compound & symmetry & system & theory & result \\
\hline
Nb$_2$TiC$_3$ & Immm, No. 71 & (0 1 0) face & r²SCAN & adsorption energy of H by r2SCAN 0.07 eV \\
Al$_4$V$_{11}$ & P4$_2$/mnm, No. 136 & (1 0 0) face & r²SCAN & adsorption energy of H by r2SCAN -0.99 eV; adsorption energy of Cl by r2SCAN -2.60 eV; adsorption energy of H less that of Cl by r2SCAN 1.61 eV \\
OsTa$_4$ & R$\bar{3}$m, No. 166 & slab: large & r²SCAN & adsorption energy of H by r2SCAN -1.091 eV \\
Al$_{12}$Fe$_7$ & P$\bar{1}$, No. 2 & (1 0 0) face & r²SCAN & adsorption energy of H by r2SCAN -0.72 eV; adsorption energy of CH3 by r2SCAN 0.22 eV; adsorption energy of H less that of CH3 by r2SCAN -0.94 eV \\
AgCu$_4$Nd & F$\bar{4}$3m, No. 216 & (1 1 1) face & r²SCAN & adsorption energy of H by r2SCAN -0.623 eV; adsorption energy of CO by r2SCAN -1.59 eV; adsorption energy of H less that of CO by r2SCAN 0.97 eV \\
InRhCe & P$\bar{6}$2m, No. 189 & (10$\bar{1}$1) face & r²SCAN & adsorption energy of H by r2SCAN -0.569 eV \\
hexagonal RuZrAs & - & (11$\bar{2}$1) face & r²SCAN & adsorption energy of H by r2SCAN -1.021 eV \\
SmPd2Ge2 & I4/mmm & (103) surface & r²SCAN & adsorption energy of H by r2SCAN -0.06 eV; adsorption energy of CO by r2SCAN -0.736 eV; adsorption energy of H less that of CO by r2SCAN 0.68 eV \\
Sn$_2$Cu$_5$Te$_7$ & C2, No. 5 & - & r²SCAN & adsorption energy of H by r2SCAN -0.12 eV; adsorption energy of S by r2SCAN 0.23 eV; adsorption energy of H less that of S by r2SCAN -0.34 eV \\
Fe$_5$Si$_2$B & I4/mcm, No. 140 & (1 0 1) face & r²SCAN & adsorption energy of H by r2SCAN -0.63 eV; adsorption energy of S by r2SCAN -2.05 eV; adsorption energy of H less that of S by r2SCAN 1.42 eV \\
ZnZr$_3$N & Cmcm, No. 63 & (1 3 0) face & r²SCAN & adsorption energy of H by r2SCAN -1.26 eV \\
Co$_9$Si$_4$B$_2$ & I$\bar{4}$2m, No. 121 & (0 0 1) face & r²SCAN & adsorption energy of H by r2SCAN -0.455 eV; adsorption energy of CO by r2SCAN -1.97 eV; adsorption energy of H less that of CO by r2SCAN 1.52 eV \\
φ-AgIn2 & I4/mcm & (110) surface & r²SCAN & adsorption energy of H by r2SCAN 0.32 eV; adsorption energy of OOH by r2SCAN 3.263 eV; adsorption energy of H less that of OOH by r2SCAN -2.94 eV \\
Zn$_3$Y$_2$ & Cmmm, No. 65 & (0 4 1) face, slab: large & r²SCAN & adsorption energy of H by r2SCAN -0.81 eV \\
PdSbAs & P213 & (100) surface & r²SCAN & adsorption energy of H by r2SCAN 0.063 eV; adsorption energy of CO by r2SCAN -0.44 eV; adsorption energy of H less that of CO by r2SCAN 0.50 eV \\
L21 ZnCo$_2$Ge & - & (1 1 0) face & r²SCAN & adsorption energy of H by r2SCAN -0.72 eV; adsorption energy of S by r2SCAN -1.85 eV; adsorption energy of H less that of S by r2SCAN 1.13 eV \\